{"compound": "NbFe9Al2", "space_group": "P4/mmm", "method": "r2SCAN meta-GGA", "modulus of the aluminum nuclear quadrupole coupling e²Qq/h [MHz]": 0.388, "highest ν_NQR(Al) [MHz]": 0.117}
{"compound": "KBiHgSe3", "space_group": "P21/m", "method": "r2SCAN+rVV10", "modulus of the bismuth nuclear quadrupole coupling e²Qq/h [MHz]": 173, "highest ν_NQR(Bi) [MHz]": 28.8}
{"compound": "CaAg4Ga2", "space_group": "R-3m", "method": "r2SCAN meta-GGA", "modulus of the gallium nuclear quadrupole coupling e²Qq/h [MHz]": 20.3, "highest ν_NQR(Ga) [MHz]": 10.1}
{"compound": "Y6NiGe2", "space_group": "P-62m", "method": "r2SCAN meta-GGA", "modulus of the germanium nuclear quadrupole coupling e²Qq/h [MHz]": 9.97, "highest ν_NQR(Ge) [MHz]": 1.66}